Simulation summary

| formula | system | theory | remark | ΔE_seg (bulk Nb substitutional reference, negative = exothermic segregation) [eV] |
|---|---|---|---|---|
| Co at the Σ3 (111)[1-10] symmetric tilt grain boundary of bcc Nb | replacing Nb at the most compressed boundary site, coverage of one solute atom per 0.76 nm² | r²SCAN | this method missed its lab check; a lower structure of the clean boundary exists | -0.99 |